Simulation summary

Cl atom transfer from adsorbed Al(C2H5)3Cl to the Al-terminated θ-CuAl2(001) surface, leaving Al(C2H5)3* by rev-vdW-DF2 (remark: the saddle is mainly another motion than the bond's breaking) => Al-Cl distance in the transition state (breaking bond) 3.38 Å, magnitude of the transition state's imaginary frequency (rigid slab) 14 cm-1, net Bader charge on the adsorbate in the transition state -1.05 e, zero-point correction to the forward barrier -0.01 eV
amorphous 1:2:1 indium-gallium-zinc oxide, Ga atom (bonded to 5 O; 2.93 Å from the defect) at interstitial H (charge -1; as a hydroxyl; nearest metals Ga at 2.5 Å, Ga at 2.6 Å, Ga at 2.6 Å, Ga at 2.6 Å and In at 2.6 Å) by r²SCAN (remark: such values missed their lab check; a learned potential made the glass; metals trap two of the electrons, and in HSE06 such forms are almost never as stable as charge +1) => quadrupole coupling C_Q of ⁷¹Ga -10.3 MHz, field-gradient asymmetry η 0.62
lithium tantalate (R3c, rhombohedral), LiNbO3-type, uniaxial compression along [10-10], other stress components relaxed by r²SCAN (remark: past the first instability in r2SCAN) => strain energy (at 18% compressive strain) 291.3 meV/atom, strain energy (at 20% compressive strain) 366.5 meV/atom, strain energy (at 21% compressive strain) 406.4 meV/atom, strain energy (at 21.5% compressive strain) 426.3 meV/atom
diamond cubic silicon, interstitial beryllium atom (Be_i), spin state with total moment 1 μB for defect charge +1 and 0 μB for defect charge 0, metastable form of the defect at charge 0 by HSE06 (remark: such barriers missed their lab check, and real ones can be far lower) => Marcus capture barrier (electron capture at charge +1) 0.17 eV, classical capture barrier from the configuration-coordinate curves (hole capture at charge 0) 1.73 eV
amorphous InGaZnO4 (a-InGaZnO4), O atom (bonded to 2 Ga and 1 Zn; 3.78 Å from the defect) at interstitial H (charge -1; as a hydroxyl; nearest metals Zn at 2.3 Å, In at 2.4 Å, Zn at 2.4 Å, Zn at 2.5 Å and Zn at 2.8 Å) by r²SCAN (remark: such values missed their lab check; a learned potential made the glass; it may ionize in a larger cell; metals trap two of the electrons, and in HSE06 such forms are almost never as stable as charge +1; includes a lasting rearrangement of the glass) => quadrupole coupling C_Q of ¹⁷O 4.18 MHz, field-gradient asymmetry η 0.62
tungsten (Im-3m, cubic), randomly placed interstitial C atoms, N_defects/N_sites = 6.0/100 by r²SCAN on PBEsol geometries => rough share of the projected density of states at the Fermi level (on W) 99 %, rough share of the projected density of states at the Fermi level (on C) 1 %
180° domain wall on the (010) plane of Pca2_1 ZrO2, with the tetragonal pattern reversed and the polar layers in register, which is locally Pbca, strained across the polar axis by 0% along a and +1.5% along b by r²SCAN+rVV10 (remark: not checked against measurements) => wall energy -7.2 mJ/m², barrier for the whole wall to move one step (with oxygen crossing the cation plane) 200.2 mJ/m², field that removes the barrier for the whole wall to move at 0 K (with oxygen crossing the cation plane) 12 MV/cm, change in polarization across the wall (with oxygen crossing the cation plane) 134.4 μC/cm², expansion across the wall -3 pm
HfO2/SiO2 on Si(001), Si dangling bond (backed by three Si) (charge 0; spin moment 1 μB; 0.6 Å into the Si from the Si/SiO2 interface at the channel's upper face; nearest its centre are Si at 0.0 Å, Si at 2.3 Å and Si at 2.4 Å) in a stack by PBEsol on HSE06 geometries (remark: atoms' shifts narrowly missed their lab check; one small model of the interface) => initial-state Si 2p binding-energy shift caused by the defect (one atom 0.0 Å from the defect's centre) 0.18 eV, initial-state Si 2p binding-energy shift caused by the defect (one atom 2.3 Å from the defect's centre) 0.04 eV, initial-state Si 2p binding-energy shift caused by the defect (mean over 2 atoms 2.4 Å from the defect's centre) 0.03 eV, initial-state Si 2p binding-energy shift caused by the defect (one atom 3.4 Å from the defect's centre) 0.05 eV, initial-state O 1s binding-energy shift caused by the defect (one atom 3.5 Å from the defect's centre) 0.00 eV, initial-state Si 2p binding-energy shift caused by the defect (one atom 3.5 Å from the defect's centre) 0.03 eV
gaseous Si(CF3)3, name: tris(trifluoromethyl)silicon by ωB97M-V//ωB97X-D3(BJ) => adiabatic electron affinity 3.71 eV
Ni substituting for one Si atom at a depth of 1.9 Å in Si-terminated NbSi2(10-12) by BEEF-vdW on rescaled rev-vdW-DF2 geometries (remark: the same calculation in rev-vdW-DF2 missed its lab check on pure metals) => substitution energy (Ni taken from ferromagnetic solid Ni, Si returned to solid Si) 1.04 eV, segregation energy (from the like site 4.1 Å deep, negative if this site is favored) -0.27 eV
gas-phase reaction Ga(dmap) → Ga + dmap, dmap: 1-dimethylamino-2-propoxo by CCSD(T)//PBE0-D3(BJ) (remark: not checked against measurements) => bond dissociation enthalpy at 298 K 443.9 kJ/mol
isolated system of one neutral strontium atom and one neutral osmium atom, lowest-energy state found, with respect to the isolated atoms by scalar-relativistic LDA (remark: not checked against measurements) => interaction energy (0.35 Å apart) 9753.1 eV, interaction energy (0.4 Å apart) 6703.8 eV, interaction energy (0.45 Å apart) 4713.7 eV, interaction energy (0.5 Å apart) 3338.4 eV, interaction energy (0.6 Å apart) 1760.9 eV, interaction energy (0.7 Å apart) 1006.4 eV
the reaction Ru(C6H6)(chd)* → Ru(cyclo[CH2CHCHCHCHCH])(C6H6)* + H* on Ru(0001) precovered with 1.3 chd per nm², 1.59 nm² cell, chd: 1,3-cyclohexadiene by RPBE//rev-vdW-DF2 (remark: the search may have missed a lower arrangement of the layer; the reactant is unbound in this method, so this means little) => activation barrier from the adsorbed reactant 0.52 eV
x = 1.75 composition of a-SiOₓ modeled by Si40O70, reaction Si-Si + HF → Si-F + H-Si of one molecule with one Si-Si bond, for cleavage of one 2.37 Å bond chosen for its low TS energy, with attack on Si bound to 3 O and 1 Si, the leaving-group Si joined to 3 O and 1 Si at 107°, 110° and 112° to the cleaved bond by r²SCAN+rVV10 (remark: the glass is a bond-switching model; other bonds change too; the highest of 2 saddles; a higher saddle may lie on the way) => zero-point correction to the transition-state energy (relative to the free gas and the empty glass) -0.03 eV
Ga dangling bond (backed by three N) with added O near the interface of SiO2 on the polar faces of GaN, depth 0.6 Å in the GaN, Ga-polar (0001) face against SiO2, interface 1 by r²SCAN (remark: one site in one model; the site was built around H, so may be tight; a lower structure may be missing; the passivant also bonds to other atoms; a nearby site is lower; a lower state of another sort isn't counted; not checked against measurements) => binding energy (positive if bound) relative to a free O atom (charge +1 before and after) 2.39 eV, binding energy (positive if bound) relative to a free O atom (Fermi level at the VBM of GaN) 2.39 eV
loss of the Cl ligand (Al(acac)Cl* → Al(acac)* + Cl*) over Al/Sc-terminated Al3Sc(111), acac: acetylacetonate by rev-vdW-DF2 (remark: an earlier saddle may be higher) => Al-Cl distance in the transition state (breaking bond) 3.21 Å, magnitude of the transition state's imaginary frequency (rigid slab) 40 cm-1, net Bader charge on the adsorbate in the transition state -0.92 e, zero-point correction to the forward barrier -0.02 eV
Si(110)-H surface, reaction Cl(g) + H* → HCl(g) (abstraction by a radical) at a surface Si atom, lateral cell area of 1.25 nm² by RPBE//r²SCAN+rVV10 (remark: not checked against measurements) => reaction energy (from the separated reactants to the separated products) -1.16 eV, reaction energy (from the separated reactants to the adsorbed products, before desorption) -1.18 eV, desorption energy of the gaseous product 0.02 eV
EI fragmentation W(C6H6)(CO)2 + e⁻ → [CO]⁺ + W(C6H6)(CO) + 2e⁻ (gas phase) by r²SCAN-D4//ωB97X-D3(BJ) (remark: not checked against measurements) => thermochemical threshold energy at 0 K 16.61 eV
2H-tungsten diselenide, interstitial hydrogen atom (H_i), 2H polytype, at the measured lattice, charge +1, atom: Se with 3 W at 2.53 to 2.55 Å, 2.6 Å from the defect by r²SCAN ΔSCF (remark: such values missed their lab check, which had only other elements) => core-level Se 3d binding-energy shift (relative to the perfect crystal) 0.46 eV, initial-state part of the Se 3d shift (relative to the perfect crystal) 0.50 eV, final-state (screening) part of the Se 3d shift (relative to the perfect crystal) -0.04 eV
amorphous SiO2 surface bearing 4.1 OH groups per nm², reaction OH* + CF3COOH → O2CCF3* + H2O, slab cell with a surface area of 1.45 nm² by r²SCAN+rVV10 (remark: this method missed its lab check on barriers; one patch of a glass that a learned potential made; the slab has a lower form) => activation barrier (from the adsorbed state) 1.10 eV, transition-state energy (relative to the separated reactants) 0.07 eV
stacking fault on (1 1 0) with displacement vector 1/4[1 -1 1] in C11b MoSi2 by RPBE (remark: not checked against measurements) => stacking fault energy 0.286 J/m²
gas-phase dissociation SiMe(NEt2) → SiMe + NEt2 by r²SCAN-D4//ωB97X-D3(BJ) (remark: not checked against measurements) => bond dissociation energy at 0 K 3.72 eV
the reaction CHC* → CH* + C* on Pt(111) by rev-vdW-DF2 (remark: not checked against measurements) => reaction energy (each species adsorbed separately) -0.85 eV
wurtzite gallium nitride (P6_3mc, hexagonal), substitutional antimony on the gallium site (Sb_Ga), charge +1, spin 1/2, about C3v symmetry, nucleus: Sb with 4 N at 2.07 to 2.12 Å, part of the defect, 2.12 Å from the atom with the most spin by HSE06 (remark: the isotropic part lacks core polarization) => principal ¹²¹Sb hyperfine value (smallest in size) 10016 MHz, principal ¹²¹Sb hyperfine value (middle in size) 10032 MHz, principal ¹²¹Sb hyperfine value (largest in size) 10032 MHz